PtPdF8 (C2), +0.5% uniaxial strain along [100] / GGA-PBE / energy relative to the unstrained cell -0.013 meV/atom / uniaxial stress, positive in tension 0.151 GPa
MgZn5O6 (P3m1), +3% uniaxial strain along [1-100] / GGA-PBEsol / mean transverse strain -1.108 %